[r²SCAN on r²SCAN+rVV10 geometries] bare Ru(0001) surface, intact adsorbed N2H4, areal coverage of 0.99 per square nanometer: surface work function in the presence of the adsorbate = 3.66 eV